According to optB88-vdW//rev-vdW-DF2, the reaction Ru(cyclo[C(CH(CH3)2)CHCHC(CH2)CHCH])(tmm)* → Ru(tmm)* + cyclo[C(CH(CH3)2)CHCHC(CH2)CHCH]* on Ru(0001) (tmm: trimethylenemethane) (remark: this method puts whole depositions too far uphill) has a ΔE of reaction with adsorbates at infinite separation of -0.29 eV. According to r²SCAN, a-InGaZnO4:F_i (at a site where it rests at charge -1 as a fluoride ion, with F bonded to Zn at 2.08 Å, In at 2.20 Å, Zn at 2.39 Å, Zn at 2.50 Å, Fermi level at the conduction band minimum, against ½F2) (remark: a learned potential made the glass; not checked against measurements; one site in one model) has a ΔEf (charge -1) of -3.17 eV. According to RPBE//rev-vdW-DF2, dissociation of adsorbed SiHI into adsorbed SiI and an adsorbed H atom on Si-terminated IrSi(011) (axes b < a < c) (remark: not checked against measurements; an adsorbate has partly split) has a ΔE of reaction with adsorbates at infinite separation of 0.21 eV. According to RPBE//rev-vdW-DF2, the bond-breaking step MoO2Cl2* → MoO2Cl* + Cl* on hydrogen-precovered molybdenum (321), 10.8 H nm⁻² (in-plane cell area 1.11 nm²) (remark: the layer rearranges into a higher form than its reference, and a lower one may exist; the top lies below the separated reactants or products) has a transition-state energy relative to the gas-phase reactant of -2.15 eV. At the DD-r²SCAN level, the V_Si defect in beta-Si3N4 (space group P63/m, hexagonal) (M_tot = 2 μ_B at q = 0, M_tot = 1 μ_B at q = -1) (remark: such values missed their lab check) shows a free-to-bound emission linewidth at 0 K (electron capture in charge state 0) of 0.66 eV and a free-to-bound emission linewidth at 0 K (hole capture in charge state -1) of 0.65 eV. At the r²SCAN with semicore states level, an In atom (bonded to 6 O at 2.11 to 2.27 Å) in amorphous phase of In-Ga-Zn-O with 1:1:2 cation stoichiometry (defect-free, melt-quenched sample 4) (remark: such values missed their lab check, which had only other elements; a learned potential made the glass) shows a ¹¹⁵In nuclear quadrupole coupling constant (C_Q) of -175 MHz. According to HSE06 on r²SCAN geometries, an O atom (bonded to 3 Ga and 1 Zn; to 2 Ga and 1 Zn without the defect; 2.08 Å from the defect) at an O vacancy holding two H (charge +2; as one H on metal and a hydroxyl; the missing O was bonded to 3 Ga; nearest metals Ga at 1.6 Å, Ga at 2.0 Å, Ga at 2.3 Å, Zn at 3.1 Å and Ga at 3.2 Å) in amorphous gallium zinc oxide with an atomic Ga:Zn ratio of 2:1 (remark: such values missed their lab check; a learned potential made the glass) has a ¹⁷O QCC (C_Q) of 4.18 MHz. According to DD-r²SCAN, Cd on Hf's site in monoclinic HfO2 (space group P21/c) (net spin 1 μB at charge -1 and 0 μB at charge -2) (remark: one charge is never the lowest (negative U); such values missed their lab check) has a vertical emission energy for radiative electron capture at charge state -1 of 3.66 eV and an E_opt (vertical), electron photoionization to the conduction band from charge -2 of 6.07 eV. According to PBE0-D3(BJ)/SMD//B3LYP-D4 with no outer waters and a literature proton hydration energy, the reaction [VO(OH)(H2O)4]⁺ ⇌ [VO(OH)2(H2O)2] + H2O + H⁺ in aqueous solution (remark: the same calculation in ωB97M-V/SMD missed its lab check; the method's mean absolute error on like measurements is 4.1 log units) has an ionisation constant pKa at 25 °C of 2.0. According to r²SCAN+rVV10, a 4-atom Al cluster on Cu(111) (lowest form found, unreacted with the surface) (remark: this method missed its lab check; a larger cell may hold a lower, longer shape) has an energy gain per atom on clustering of isolated adatoms (positive if clustering is favourable) of 0.34 eV, a detachment energy of one atom to an isolated adatom of 0.53 eV, an energy per atom above the bulk-metal reference of 0.07 eV, an Eb/n relative to isolated gas-phase atoms (positive = bound) of 3.67 eV and a fragmentation energy into adsorbed clusters of 2 and 2 atoms of 0.72 eV. At the r²SCAN-D4//PBE0-D3(BJ) level, the gas-phase reaction Ta(NtBu)H(NEtMe)2 → Ta(NtBu)(NEtMe) + HNEtMe (remark: not checked against measurements) shows a 298 K reaction enthalpy of 343.3 kJ mol⁻¹. According to RPBE on r²SCAN+rVV10 geometries, one Zn atom on free-standing monolayer 1H-WS2 with two S vacancies, one in each face and as close as they can be (remark: not checked against measurements) has a through-plane migration barrier across the sheet from the landing site of 4.39 eV. According to CCSD(T)//ωB97X-D3(BJ), the gas-phase dissociative ionization e⁻ + CF3CF=CH2 → CF3CFCH⁺ (rearranged) + H + 2 e⁻ (parent molecule: 2,3,3,3-tetrafluoropropene) has a thermodynamic threshold energy at 0 K of 12.89 eV. According to optB88-vdW//rev-vdW-DF2, the Ni(CO)4 adsorbate on the Al/Ni-terminated NiAl(110) facet (remark: the same calculation in rev-vdW-DF2 missed its lab check on binding energies) has an adsorption free energy in the harmonic approximation at 200 °C and 10 Pa of 0.72 eV, an adsorption free energy in the harmonic approximation at 300 °C and 10 Pa of 0.98 eV and an adsorption free energy in the harmonic approximation at 400 °C and 10 Pa of 1.23 eV. At the PBE0-D3(BJ)//ωB97X-D3(BJ) level, the gas-phase dissociation AlCl(NMe2)2 → AlCl(NMe2) + NMe2 (remark: not checked against measurements) shows a BDE at 0 K of 3.67 eV. At the LAK level, Y3Ni4B4C3 (space group I4/mmm, tetragonal) (structure optimized with r2SCAN) shows a (ρ₀λ)_a, constant mean free path of 18.7 ×10⁻¹⁶ Ω m², a resistivity–mean free path product for transport along c, constant-λ approximation of 30.6 ×10⁻¹⁶ Ω m² and a ρλ product (constant mean free path, from the direction-averaged conductivity) of 21.5 ×10⁻¹⁶ Ω m². At the RPBE//rev-vdW-DF2 level, the formation of C* and O* from CO* on the Rh(211) facet with O preadsorbed at an areal density of 7.5 nm⁻² (in-plane cell area 1.07 nm²) (remark: not checked against measurements; the layer rearranges into a higher form than its reference, and a lower one may exist) shows a ΔE of reaction with adsorbates at infinite separation of 1.55 eV. According to LDA, wurtzite AlN with Gd on 8.33% of the cation sites ((0001) film at +2% biaxial strain, one quasi-random Al44Gd4N48 cell) (remark: not checked against measurements) has an a-axis lattice constant of 3.214 angstrom and a lattice parameter c of 4.921 angstrom. At the HSE06-D3(BJ)//r²SCAN+rVV10 level, the reaction Al* + F* + Hhfac(g) → Al(hfac)* + HF(g) at a top Al atom (originally bonded to 2 O and 2 F) on amorphous Al2O3 with 7.2×10¹⁴ F atoms/cm² (surface area of 1.11 nm² per cell) (remark: not checked against measurements; one patch of a glass that a learned potential made; the surface is metastable, as it has a lower form) shows a reaction energy of the ligand's uptake of -0.55 eV. According to RPBE//r²SCAN+rVV10, the reaction Co* + 2 Cl* + 2 CH3CN(g) → Co vacancy + CoCl2(CH3CN)2(g) at a top Co atom (originally bonded to 5 Cl) on CoCl2(10-14) (1.49 nm² cell) (remark: not checked against measurements) has an energy of the overall reaction per atom removed of -0.42 eV. According to r²SCAN+rVV10//rev-vdW-DF2, the CH2CCCCH2 adsorbate on the Co/Si-terminated CoSi2(110) facet (remark: the same calculation in rev-vdW-DF2 missed its lab check) has a chemisorption or physisorption energy (negative if bound) of -3.72 eV and a formation energy (reference species: CH4(g), H2(g)) of 6.41 eV. According to r²SCAN with half a core hole, an O atom (neighbours Ga at 1.84 Å (which has 4 O), Ga at 1.89 Å (4 O), In at 2.17 Å (5 O); 2.66 Å from the defect) at an O vacancy (charge 0; the missing O was bonded to 3 Ga; nearest metals Ga at 1.6 Å, Ga at 1.6 Å, Ga at 2.4 Å, Ga at 3.2 Å and Zn at 3.4 Å) in amorphous phase of In-Ga-Zn-O with 1:2:1 cation stoichiometry (remark: such values missed their lab check; a learned potential made the glass) has a shift in the O K-edge absorption threshold with respect to the same atom without the defect of -0.17 eV and a shift in the center of gravity of the O K-edge absorption relative to the same atom without the defect of 0.01 eV. According to r²SCAN+rVV10//rev-vdW-DF2, SiF2N(CH3)2 adsorbed on Ru/Si-terminated CsCl-type RuSi(110) (remark: the same calculation in rev-vdW-DF2 missed its lab check) has a formation energy w.r.t. CH4(g), NH3(g), SiH4(g), HF(g) and H2(g) of -2.89 eV. According to r²SCAN, an O atom (bonded to 2 In, 1 Ga and 1 Zn; 2.62 Å from the defect) at interstitial H (charge -1; as H on metal; nearest metals In at 1.8 Å, Zn at 2.2 Å, Zn at 2.9 Å, Zn at 2.9 Å and Ga at 3.1 Å) in amorphous phase of In-Ga-Zn-O with 1:3:2 cation stoichiometry (remark: such values missed their lab check; a learned potential made the glass; usually not the lowest form at this charge; includes a lasting rearrangement of the glass) has a ¹⁷O QCC (C_Q) of 3.10 MHz and a quadrupolar asymmetry parameter ηQ of 0.82.